Crystal & Symmetry & Functional & Result \\
\hline
Li2 Rb2 S4 Zr1 & C2/m & r2SCAN & electron density of states mass 1.8 m_e; effective density of conduction states at 300 K 5.9e+19 per cm³; distance to the next conduction band 1.21 eV; hole mass 1.0 m_e; hole density of states mass 2.3 m_e; effective density of valence states at 300 K 8.5e+19 per cm³ \\
F6 K1 Pb1 Pd1 & Imma & r2SCAN & electron density of states mass 3.8 m_e; effective density of conduction states at 300 K 1.9e+20 per cm³; distance to the next conduction band of its spin 0.03 eV; hole mass 2.2 m_e; hole density of states mass 3.2 m_e; effective density of valence states at 300 K 1.4e+20 per cm³ \\
Cl5 Rb3 Zn1 & I4/mcm & r2SCAN+rVV10 & electron density of states mass 0.45 m_e; effective density of conduction states at 300 K 7.6e+18 per cm³; distance to the next conduction band 1.34 eV; hole mass 7.0 m_e; hole density of states mass 9.5 m_e; effective density of valence states at 300 K 7.3e+20 per cm³ \\
K3 Pu2 Te6 Zr1 & C2/m & r2SCAN+rVV10 & electron density of states mass 5.3 m_e; effective density of conduction states at 300 K 3e+20 per cm³; distance to the next conduction band of its spin 0.01 eV; hole mass 24 m_e; hole density of states mass 11 m_e; effective density of valence states at 300 K 9.7e+20 per cm³ \\
RbHgRuBr6 & P312 & r2SCAN+rVV10 & electron density of states mass 3.7 m_e; effective density of conduction states at 300 K 1.8e+20 per cm³; distance to the next conduction band of its spin 1.35 eV; hole mass 7.6 m_e; hole density of states mass 8.2 m_e; effective density of valence states at 300 K 5.8e+20 per cm³ \\
Ba2 Gd1 O6 U1 & Fm-3m & r2SCAN+U & electron density of states mass 5.9 m_e; effective density of conduction states at 300 K 3.6e+20 per cm³; distance to the next conduction band of its spin 0.00 eV; distance to the conduction bottom of the other spin 0.17 eV; hole density of states mass 34 m_e; effective density of valence states at 300 K 5e+21 per cm³ \\
Ba2 Eu1 O6 Ta1 & R-3 & r2SCAN & electron density of states mass 4.3 m_e; effective density of conduction states at 300 K 2.3e+20 per cm³; distance to the next conduction band of its spin 3.21 eV; distance to the conduction bottom of the other spin 3.05 eV; hole mass 2.7 m_e; hole density of states mass 3.4 m_e \\
Ba4SiSb4 & P42/nmc & r2SCAN+rVV10 & electron density of states mass 0.91 m_e; effective density of conduction states at 300 K 2.2e+19 per cm³; distance to the next conduction band 0.32 eV; hole mass 0.70 m_e; hole density of states mass 1.4 m_e; effective density of valence states at 300 K 4.2e+19 per cm³ \\
Cr1 K2 Se4 Zn2 & C2/m & r2SCAN+rVV10 & electron density of states mass 5.9 m_e; effective density of conduction states at 300 K 3.6e+20 per cm³; distance to the next conduction band of its spin 1.15 eV; hole mass 14 m_e; hole density of states mass 11 m_e; effective density of valence states at 300 K 9.6e+20 per cm³ \\
Ba1 Ge1 S4 Sr1 & P2$_{1}$/m & r2SCAN+rVV10 & electron density of states mass 1.7 m_e; effective density of conduction states at 300 K 5.5e+19 per cm³; distance to the next conduction band 0.02 eV; hole mass 0.81 m_e; hole density of states mass 1.7 m_e; effective density of valence states at 300 K 5.7e+19 per cm³ \\
Rb2AgVS4 & Fddd & r2SCAN+rVV10 & electron density of states mass 5.5 m_e; effective density of conduction states at 300 K 3.2e+20 per cm³; distance to the next conduction band 0.00 eV; hole mass 1.5 m_e; hole density of states mass 2.8 m_e; effective density of valence states at 300 K 1.2e+20 per cm³ \\
Gd2 O9 W2 & Pbcn & r2SCAN & electron density of states mass 4.6 m_e; effective density of conduction states at 300 K 2.5e+20 per cm³; distance to the next conduction band of its spin 0.00 eV; hole mass 2.6 m_e; hole density of states mass 6.5 m_e; effective density of valence states at 300 K 4.2e+20 per cm³ \\
BaYb6Si7O24 & P21/m & r2SCAN & electron density of states mass 21 m_e; effective density of conduction states at 300 K 2.3e+21 per cm³; distance to the next conduction band of its spin 0.00 eV; distance to the conduction bottom of the other spin 0.03 eV; hole mass 20 m_e; hole density of states mass 9.6 m_e \\
At2 Br5 Ca2 Cs3 & I4/mmm & r2SCAN+rVV10 & electron density of states mass 0.32 m_e; effective density of conduction states at 300 K 4.6e+18 per cm³; distance to the next conduction band 0.08 eV; hole mass 3.0 m_e; hole density of states mass 7.5 m_e; effective density of valence states at 300 K 5.1e+20 per cm³ \\
F5 Fr2 Ni1 & P4/mmm & r2SCAN+U & electron density of states mass 11 m_e; effective density of conduction states at 300 K 9.3e+20 per cm³; distance to the next conduction band of its spin 1.47 eV; hole mass 1.8 m_e; hole density of states mass 5.9 m_e; effective density of valence states at 300 K 3.6e+20 per cm³ \\
RbLiHgSe2 & I-4m2 & r2SCAN+rVV10 & electron density of states mass 0.17 m_e; effective density of conduction states at 300 K 1.7e+18 per cm³; distance to the next conduction band 2.47 eV; hole mass 0.62 m_e; hole density of states mass 1.0 m_e; effective density of valence states at 300 K 2.5e+19 per cm³ \\
As4 Ga4 Hg1 S1 & R3m & r2SCAN & electron density of states mass 0.055 m_e; effective density of conduction states at 300 K 3.2e+17 per cm³; distance to the next conduction band 0.60 eV; hole mass 0.37 m_e; hole density of states mass 0.91 m_e; effective density of valence states at 300 K 2.2e+19 per cm³ \\
Li1 Na3 Se2 & P-4m2 & r2SCAN & electron density of states mass 0.27 m_e; effective density of conduction states at 300 K 3.6e+18 per cm³; distance to the next conduction band 0.84 eV; hole mass 2.1 m_e; hole density of states mass 7.1 m_e; effective density of valence states at 300 K 4.8e+20 per cm³ \\
Fe1 Li2 O6 Te1 & P1 & r2SCAN+U & electron density of states mass 7.4 m_e; effective density of conduction states at 300 K 5.1e+20 per cm³; distance to the next conduction band of its spin 1.66 eV; hole mass 7.5 m_e; hole density of states mass 11 m_e; effective density of valence states at 300 K 8.7e+20 per cm³ \\
Ce1 Ge1 S4 Tl1 & P-1 & r2SCAN+rVV10 & electron density of states mass 5.3 m_e; effective density of conduction states at 300 K 3e+20 per cm³; distance to the next conduction band of its spin 0.00 eV; distance to the conduction bottom of the other spin 0.22 eV; hole density of states mass 14 m_e; effective density of valence states at 300 K 1.3e+21 per cm³ \\
Hf(P2S6)2 & I41/a & r2SCAN & electron density of states mass 3.9 m_e; effective density of conduction states at 300 K 1.9e+20 per cm³; distance to the next conduction band 0.00 eV; hole mass 1.9 m_e; hole density of states mass 6.4 m_e; effective density of valence states at 300 K 4e+20 per cm³ \\
Sr2HfGeO6 & P4/mmm & r2SCAN & electron density of states mass 0.37 m_e; effective density of conduction states at 300 K 5.6e+18 per cm³; distance to the next conduction band 1.60 eV; hole mass 2.0 m_e; hole density of states mass 5.4 m_e; effective density of valence states at 300 K 3.2e+20 per cm³ \\
H1 Li2 Mn1 O8 P2 & P2$_{1}$ & r2SCAN+U & electron density of states mass 25 m_e; effective density of conduction states at 300 K 3.1e+21 per cm³; distance to the next conduction band of its spin 0.00 eV; hole mass 5.1 m_e; hole density of states mass 5.3 m_e; effective density of valence states at 300 K 3.1e+20 per cm³ \\
Ba2 Bi1 Na3 Sb2 Sr1 & Amm2 & r2SCAN+rVV10 & electron density of states mass 0.45 m_e; effective density of conduction states at 300 K 7.6e+18 per cm³; distance to the next conduction band 0.16 eV; hole mass 0.53 m_e; hole density of states mass 0.65 m_e; effective density of valence states at 300 K 1.3e+19 per cm³ \\
F6 K2 Zr1 & C2/c & r2SCAN & electron density of states mass 10 m_e; effective density of conduction states at 300 K 8.5e+20 per cm³; distance to the next conduction band 0.21 eV; hole mass 13 m_e; hole density of states mass 16 m_e; effective density of valence states at 300 K 1.5e+21 per cm³ \\
NaCa2ReO6 & P21/c & r2SCAN & electron density of states mass 1.8 m_e; effective density of conduction states at 300 K 5.8e+19 per cm³; distance to the next conduction band 0.15 eV; hole mass 21 m_e; hole density of states mass 29 m_e; effective density of valence states at 300 K 4e+21 per cm³ \\
Rb$_{3}$CmF$_{8}$ & I4/mmm & r2SCAN & electron density of states mass 8.2 m_e; effective density of conduction states at 300 K 5.9e+20 per cm³; distance to the next conduction band of its spin 0.72 eV; distance to the conduction bottom of the other spin 2.51 eV; hole mass 12 m_e; hole density of states mass 9.4 m_e \\
Hf3 O8 Pb1 Rb2 & R3m & r2SCAN & electron density of states mass 1.2 m_e; effective density of conduction states at 300 K 3.1e+19 per cm³; distance to the next conduction band 0.37 eV; hole mass 3.2 m_e; hole density of states mass 8.5 m_e; effective density of valence states at 300 K 6.2e+20 per cm³ \\
K2 O9 P2 W1 & C2/c & r2SCAN & electron density of states mass 19 m_e; effective density of conduction states at 300 K 2.2e+21 per cm³; distance to the next conduction band 0.00 eV; hole density of states mass 20 m_e; effective density of valence states at 300 K 2.3e+21 per cm³; distance to the next valence band 0.00 eV \\
Ag2 Cl6 Tl1 V1 & P1 & r2SCAN+U+rVV10 & electron density of states mass 2.2 m_e; effective density of conduction states at 300 K 8.3e+19 per cm³; distance to the next conduction band of its spin 1.43 eV; distance to the conduction bottom of the other spin 1.26 eV; hole mass 2.0 m_e; hole density of states mass 3.0 m_e \\
B4 Ga3 O12 Sn1 & R32 & r2SCAN & electron density of states mass 6.1 m_e; effective density of conduction states at 300 K 3.8e+20 per cm³; distance to the next conduction band of its spin 3.93 eV; hole mass 1.9 m_e; hole density of states mass 2.4 m_e; effective density of valence states at 300 K 9.3e+19 per cm³ \\
RbAuBrCl2 & C2/m & r2SCAN+rVV10 & electron density of states mass 1.4 m_e; effective density of conduction states at 300 K 4e+19 per cm³; distance to the next conduction band 3.23 eV; hole mass 0.52 m_e; hole density of states mass 1.2 m_e; effective density of valence states at 300 K 3.2e+19 per cm³ \\